Calculated properties

Be3TeSe2 (space group Imm2) | r²SCAN | r2SCAN high-frequency relative permittivity 6.09
Ti₄VN₅ (space group Immm) | r²SCAN | modulus of rigidity 195 GPa | E 477 GPa
(101̄0) Na₃IrHg₂Sn₃ surface (space group P6̄2m) | r²SCAN | work function 3.29 eV
Ta₂V₄O₁₅ (space group P4/n) | r²SCAN | calculated Eg 1.62 eV
(221) Sc₅Ta₂N₈ surface (space group C2/m) | r²SCAN | work function 2.77 eV
Cd₂Si₂AsP₃ (space group C2) | DD-RSH-CAM with spin-orbit coupling | calculated Eg^dir − Eg (DD-RSH-CAM) 0.00 eV
indium arsenide (InAs) | HSE | calculated lowest direct bandgap 0.42 eV; vs observed: band gap = 0.36 eV (zinc blende)
Ga8RhO12F3 (space group P-3) | HSE | calculated Eg 3.42 eV
(130) Ni₂As surface (space group Cmc2₁), NSP calculation | r²SCAN | surface energy γ 1.28 J/m2
Ca₁₀(O₂)(PO₄)₆ (space group P3̄) | HSE | calculated Eg 5.09 eV
Zr2TaAlC2 (space group P63/mmc), (10-10) surface | r²SCAN | work function 3.59 eV
Ti₈Sn₁₆O₄₇S (space group Amm2) | HSE | calculated band gap with SOC 2.60 eV | crystallographic density Dx 6.08 g cm⁻³ | energy relative to competing phases 70 meV atom⁻¹